hexagonal SiC in P63/mmc, no. 194 | GFN1-xTB (tight binding) | minimum optical phonon frequency ω_min at the Γ point (imaginary modes negative): 43.34 cm⁻¹
orthorhombic TiNiGe in Pnma, no. 62, +2.4% biaxial strain parallel to (010) | GGA-PBEsol | first-shell Ni bond distance (max.): 3.056 Å | perpendicular strain ε_⊥ along the (010) normal: -2.450 %
monoclinic Pb2CGe in Cm, no. 8, -3% (100) biaxial strain, out-of-plane dimension fixed | GGA-PBEsol | mean in-plane normal stress in the tension-positive convention: -3.946 GPa
tetragonal HfZrO4 in I-4m2, no. 119 | GGA-PBEsol | average volume per atom: 14.1 Å³ per atom